Simulation summary

Ir2Ga in Pbam was studied in r²SCAN, where its net spin moment equals 0.00 μB/atom.